Task: estimate the HSE06 result for the (1 0 0) facet of TlAuS$_{2}$ (P4/mbm) (7.4 Å slab).
Answer: IP 5.80 eV

Q: What does r²SCAN+D3(BJ) give for a two-dimensional structure of HfSeHBr (R3m) (number of layers: 1)?
A: The height difference Δz between the highest and lowest atoms is 3.640 angstrom and the unit-cell edge length a is 3.565 angstrom.